Computed values

crystal	space group	system	theory	result	expt.
Al₆Be₂O₁₁	C2/c	-	DFT-r2SCAN	calculated smallest valence-to-conduction band separation at the same k-point 6.97 eV	-
AlNaSiO₄	I-4	-	DFT-HSE06	calculated smallest valence-to-conduction band separation at the same k-point 6.77 eV	-
osarsite (OsAsS)	-	-	DFT-HSE06	calculated smallest valence-to-conduction band separation at the same k-point 2.16 eV; calculated band gap with SOC 1.74 eV	band gap = 1.3 eV
barium ruthenium trioxide (BaRuO₃)	P3	-	DFT-r2SCAN	calculated smallest valence-to-conduction band separation at the same k-point 0.56 eV	-
HfPb₃O₈	P2	-	DFT-HSE06	calculated smallest valence-to-conduction band separation at the same k-point 1.96 eV; calculated band gap with SOC 1.86 eV; density 9.75 g/cm^3; energy above the convex hull of competing phases 28 meV atom⁻¹	-
V₄Li₃NaO₁₂	C2	-	DFT-HSE06	calculated smallest valence-to-conduction band separation at the same k-point 4.72 eV	-
magnesium dimolybdate (MgMo₂O₇)	Pa-3	-	DFT-HSE06	calculated smallest valence-to-conduction band separation at the same k-point 5.11 eV; calculated band gap with SOC 5.09 eV	-
Cu2TiO3	P63/mmc	no spin	DFT-HSE06	calculated smallest valence-to-conduction band separation at the same k-point 3.77 eV; density 2.40 g/cm^3	-
Sr3PtHfSnO9	P21/c	-	DFT-HSE06	calculated smallest valence-to-conduction band separation at the same k-point 3.01 eV	-
In₈As₆Te₃	Cm	-	DFT-HSE06	calculated smallest valence-to-conduction band separation at the same k-point 0.62 eV; calculated band gap with SOC 0.48 eV	-
Rb2SbH	I4mm	-	DFT-HSE06	calculated smallest valence-to-conduction band separation at the same k-point 1.97 eV; calculated band gap with SOC 1.71 eV	-
InGa3Sb2As2	C2	-	DFT-HSE06	calculated smallest valence-to-conduction band separation at the same k-point 0.77 eV; calculated band gap with SOC 0.61 eV	-
ScCsTeSe	P6₃mc	-	DFT-HSE06	calculated smallest valence-to-conduction band separation at the same k-point 2.30 eV; calculated band gap with SOC 1.36 eV	-
Sc₂Y₂C₃	I2₁3	-	DFT-HSE06	calculated smallest valence-to-conduction band separation at the same k-point 1.18 eV; calculated band gap with SOC 1.18 eV	-
AlZnAsS	R3m	-	DFT-HSE06	calculated smallest valence-to-conduction band separation at the same k-point 2.22 eV; calculated band gap with SOC 2.12 eV; density 3.85 g/cm^3; energy above the convex hull of competing phases 2 meV atom⁻¹	-
GaZnMgS₃Cl	Pc	-	DFT-HSE06	calculated smallest valence-to-conduction band separation at the same k-point 2.65 eV; density 3.12 g/cm^3	-